DFT results

compound & case & theory & C-F internuclear distance [Å] & C-N internuclear distance [Å] & F–C–N valence angle [deg] \\
\hline
gaseous FCN⁻ & doublet, anion of: cyanogen fluoride & ωB97X-D3(BJ) & 1.566 & 1.187 & 128 \\